Calculated properties

[LDA+U] F12 Ni1 V2 (P-1, triclinic): calculated bandgap = 2.45 eV
[HSE06 hybrid DFT] Bi1 Ca1 O3 (P21/c, monoclinic), (010) facet, 9.0 Å film: ionization potential = 6.04 eV
[PET-MAD-S 1.6 (machine-learned potential)] CaRhN (P4/mmm): polycrystalline shear modulus in the Voigt-Reuss-Hill approximation = 40.98 GPa, Hill-averaged Young's modulus = 108.9 GPa, C11 = 84.25 GPa, C12 = 73.43 GPa, C13 = 68.40 GPa, C33 = 617.7 GPa
[EAM (force field)] Ta3W2Mo3 (Immm), (010) surface, 9.0 Å film: surface energy per unit area = 2.24 J m⁻²